| crystal | symmetry | case | functional | remark | result |
|---|---|---|---|---|---|
| MoCu<sub>2</sub>Co | Cmcm | - | GGA-PBEsol | - | ΔE<sub>f</sub> 0.22 eV/atom |
| Ni<sub>3</sub>Cu<sub>4</sub> | R3m | - | PET-OMat-S (machine-learned potential) | - | mean atomic volume 11.3 Å³/atom |
| Cs<sub>2</sub>PbTe<sub>2</sub> | Ibam | biaxial ε<sub>∥</sub> = +2.4%, (001) plane | GGA-PBEsol | doubtful | hole eff. mass (directional harmonic avg.) 0.918 m_0 |
| V<sub>3</sub>Ni<sub>2</sub> | C2/c | - | r²SCAN+rVV10 | - | mean atomic volume 11.9 Å³/atom |
| Fe<sub>4</sub>InGaN<sub>2</sub> | P-6m2 | - | DFT-LDA | - | mean density of states in a window of roughly ±0.2 eV centred on E<sub>F</sub> 0.977 states/eV per atom; spin polarization near E<sub>F</sub> -22.61 %; largest local magnetic moment (spin contribution) 0.131 Bohr magnetons |
| YbZn | Pm-3m | on the lattice of YbPt | DFT-LDA | - | mean magnitude of the group velocity on the Fermi surface 2.852 10⁵ m/s |
| PdIn<sub>5</sub> | P4/mmm | +1.5% axial strain in the [110] direction | r²SCAN+rVV10 | - | mean atomic volume 24.7 Å³/atom |
| SrAg<sub>2</sub>Te<sub>2</sub> | I4/mmm | - | HSE | - | polycrystalline transverse sound velocity 1.362 km/s; Debye temperature from elastic constants 150.6 K |
| Ag<sub>9</sub>Al<sub>5</sub>Si | R3 | - | GGA-PBEsol | - | mean density of states in a window of roughly ±0.4 eV centred on E<sub>F</sub> 0.223 states/eV per atom |
| Y<sub>2</sub>AuAg<sub>3</sub> | P4mm | - | HSE12 | - | mean density of states in a window of roughly ±0.2 eV centred on E<sub>F</sub> 0.247 states/eV per atom |
| La<sub>6</sub>In<sub>2</sub>N | Fm-3m | - | r²SCAN | - | mean atomic volume 30.3 Å³/atom |
| Nb<sub>5</sub>Ge | P-62m | - | r²SCAN | - | ΔE<sub>f</sub> 0.07 eV/atom |
| Hg2MgO3 | Cmc21 | - | GGA-PBEsol | - | K<sub>0</sub> 101 GPa |
| NaHg<sub>2</sub>GaS<sub>4</sub> | I-42m | - | PET-MAD-S 1.6 (machine-learned potential) | without LO-TO splitting | maximum zone-center phonon frequency (no LO-TO splitting) 342 1/cm |
| orthorhombic-I HfO<sub>2</sub> | Pbca | - | r²SCAN | - | electron effective mass m* 1.19 m_0 |
| Pt<sub>4</sub>CoNiCu<sub>8</sub> | P2/m | - | DFT-LDA | - | calculated band gap E<sub>g</sub> 0.00 eV |
| WTiMo2Te8 | #44 | under uniaxial strain of +2.4% in the [010] direction, other dimensions fixed | optPBE-vdW | - | calculated band gap E<sub>g</sub> 0.00 eV |
| CuGaTe<sub>2</sub> | Pm | - | rev-vdW-DF2 | - | average distance from the Ga site to its 8 nearest neighbors 2.835 angstrom |
| Sr2MgBr6 | C2/m | - | rev-vdW-DF2 | without LO-TO splitting | maximum zone-center phonon frequency (no LO-TO splitting) 330 1/cm |
| TiRh2Ga | Fm-3m | - | SevenNet-0 (machine-learned potential) | - | mean atomic volume 14.5 Å³/atom |
| AgAu<sub>3</sub>Sn | C2/c | - | HSE | - | mean atomic volume 18.7 Å³/atom |
| V<sub>2</sub>MoSi | Ama2 | - | SCAN | - | power reflection coefficient at 589 nm 59.64 %; n at 589 nm 4.381; k at 589 nm 3.803; n at 193 nm 1.646; k at 193 nm 2.369 |
| Fe<sub>3</sub>InCd<sub>2</sub> | P4/mmm | - | GGA-PBEsol | - | crystal density 9.067 g/cm3; ⟨d<sub>NN</sub>⟩ 2.794 angstrom; a-axis lattice constant 2.798 angstrom; average distance from the In site to its 12 nearest neighbors 2.792 angstrom |
| AuCu<sub>2</sub>GaS<sub>4</sub> | I-42m | biaxial ε<sub>∥</sub> = +2%, (001) plane | r²SCAN | - | power reflection coefficient at 589 nm 3.084 %; n at 589 nm 1.271; k at 589 nm 0.297; n at 193 nm 2.076; k at 193 nm 1.432 |